GGA-PBEsol predicts that a (001) slab of MnS2 (No. 205) (10.9-Å-thick slab) has a net spin moment of 0.6 Bohr magnetons per atom.

LDA predicts that FeRu (No. 123) (remark: doubtful) has a theoretical E_g of 0.0 eV.

r²SCAN predicts that a sheet of 3R-MoSe2 (R3m) (1 layer) has a direction-averaged hole mass m_h (harmonic mean) of 0.633 mₑ.

HSE predicts that a sheet of Hf2Se3S has an E_vac − E_VBM of 6.2 eV.

PET-OMat-S (machine-learned potential) predicts that Ag substituting for Zn in ZnSiSb2 (R3m) (1 in 7) (remark: doubtful: it includes the strain energy of another functional's geometry) has a substitutional energy of 0.7 eV.

GGA-PBE predicts that the (001) surface of B20 MnSi (P213) (6.8 Å film) has an electron work function of 4.3 eV.

SevenNet-l3i5 (machine-learned potential) predicts that chromium replacing nickel in NiCo2S4 (No. 141) (1 of 4 replaced) has a substitutional energy of 0.4 eV.

r2SCAN+D3(BJ) predicts that In2TeSe (P3m1) has a direction-averaged hole mass m_h (harmonic mean) of 0.170 mₑ.